TaNbC2 (P4/mmm) was studied in PET-OMAD-S (machine-learned potential), where its enthalpy of mixing ΔH$_{mix}$ from the Fm$\bar{3}$m end members NbC and TaC equals -4.245 meV/atom.